Calculated properties

According to transition-state theory on rev-vdW-DF2//r2SCAN+rVV10, the etch step (*Si)2(*SiCl)SiCl + HCl(g) → (*Si)2SiCl2 + *SiHCl (HCl breaking the Si-Si dimer bond) on Si(100)-(2×1) surface with every surface dimer terminated by one Cl per atom (in-plane supercell area: 1.18 nm2) (remark: r2SCAN+rVV10 missed its lab check on barriers; a lower path may exist) has a log10 of the rate of crossing the barrier in s⁻¹ (from the gas at 1 Torr, per free site, 25 °C) of -21.5, a log10 of the rate of crossing the barrier in s⁻¹ (from the gas at 1 Torr, per free site, 250 °C) of -11.2, a log10 of the rate of crossing the barrier in s⁻¹ (from the gas at 1 Torr, per free site, 600 °C) of -5.5 and a log10 of the rate constant of crossing the barrier in s⁻¹ (from the adsorbed state, 25 °C) of -15.1.
According to transition-state theory on r2SCAN+rVV10, the etch step (*O)2SiF2 + HF(g) → (*O)SiF3 + *OH (HF breaking the Si-O back bond, with a neighbouring group of the surface as the proton's relay; once the site has reacted with 1 HF) on a-SiO$_2$ (1.4 free OH nm⁻²) (1.45 nm² slab cell, reaction at the Si with starting bonds of 1.58 and 1.58 Å to F and 1.59 and 1.60 Å to O, of which the 1.60 Å one is cleaved) (remark: this method missed its lab check on barriers; one patch of a glass that a learned potential made; one site of one small amorphous model; other bonds change too; the surface is metastable, as it has a lower form) has a log10 of the rate of crossing the barrier in s⁻¹ (from the gas at 1 Torr, per free site, 25 °C) of -11.4, a log10 of the rate of crossing the barrier in s⁻¹ (from the gas at 1 Torr, per free site, 250 °C) of -5.1, a log10 of the rate of crossing the barrier in s⁻¹ (from the gas at 1 Torr, per free site, 600 °C) of -1.7, a log10 of the rate constant of crossing the barrier in s⁻¹ (from the adsorbed state, 25 °C) of -8.8, a log10 of the rate constant of crossing the barrier in s⁻¹ (from the adsorbed state, 250 °C) of 0.4 and a log10 of the rate constant of crossing the barrier in s⁻¹ (from the adsorbed state, 600 °C) of 5.3.